CCSD(T)//ωB97X-D3(BJ) run on gas-phase ion-pair formation e⁻ + Se(SiMe3) → Se⁻ + SiMe3⁺ + e⁻ (remark: not checked against measurements) finished: minimum energy thermochemically required for the reaction at 0 K = 7.69 eV
CCSD(T)//ωB97X-D3(BJ) run on gas-phase dissociative ionization e⁻ + CF3C≡CF → CF3CC⁺ (rearranged) + F + 2 e⁻, parent molecule: tetrafluoropropyne finished: minimum energy thermochemically required for the reaction at 0 K = 15.73 eV
r2SCAN-D4//ωB97X-D3(BJ) run on gas-phase ion-pair formation e⁻ + SnCl3(NEt2) → SnCl3⁻ + NEt2⁺ (rearranged) + e⁻ (remark: not checked against measurements) finished: minimum energy thermochemically required for the reaction at 0 K = 3.50 eV
B2GP-PLYP-D3(BJ)//ωB97X-D3(BJ) run on gas-phase dissociative ionization e⁻ + SiEt(NMe2) → SiEt + NMe2⁺ + 2 e⁻ (remark: not checked against measurements; a ground state's spin is unsure; the ion is taken intact, though it has a lower isomer) finished: minimum energy thermochemically required for the reaction at 0 K = 12.80 eV
ωB97M-V//ωB97X-D3(BJ) run on gas-phase dissociative ionization e⁻ + IrCp(CNMe) → IrCp + CNMe⁺ + 2 e⁻, CNMe: methyl isocyanide (remark: not checked against measurements; a ground state's spin is unsure) finished: minimum energy thermochemically required for the reaction at 0 K = 14.22 eV
r2SCAN-D4//ωB97X-D3(BJ) run on the gas-phase dissociative ionization e⁻ + TaCl4(OSiMe3) → TaCl3(OSiMe3) + Cl⁺ + 2 e⁻ (remark: not checked against measurements) finished: minimum energy thermochemically required for the reaction at 0 K = 17.13 eV
r2SCAN-D4//ωB97X-D3(BJ) run on the gas-phase dissociative electron attachment e⁻ + GeCl2(NH3) → GeCl2⁻ + NH3 (remark: not checked against measurements) finished: minimum energy thermochemically required for the reaction at 0 K = -0.63 eV
r2SCAN-D4//ωB97X-D3(BJ) run on the gas-phase dissociative ionization e⁻ + IrCl3Br → IrCl3 + Br⁺ + 2 e⁻ (remark: not checked against measurements; includes a large, rough spin-orbit shift; a ground state's spin is unsure) finished: minimum energy thermochemically required for the reaction at 0 K = 13.96 eV